Computed values

| crystal | system | method | remark | result |
|---|---|---|---|---|
| gaseous B(SiH3)3⁺ | doublet, rearranged, cation of: tris(silyl)borane | ωB97X-D3(BJ) | - | energy of zero-point vibrations 2.130 eV |
| gas-phase reaction HfBr4 + HF → HfFBr3 + HBr | - | transition-state theory on CCSD(T)//PBE0-D3(BJ) | not checked against measurements; the barrier from the reactants' complex may be much higher | log10 of the rate per molecule in s⁻¹ at a co-reactant partial pressure of 100 Pa and 200 °C 2.3; log10 of the rate per molecule in s⁻¹ at a co-reactant partial pressure of 100 Pa and 300 °C 2.6; log10 of the rate per molecule in s⁻¹ at a co-reactant partial pressure of 100 Pa and 400 °C 2.7 |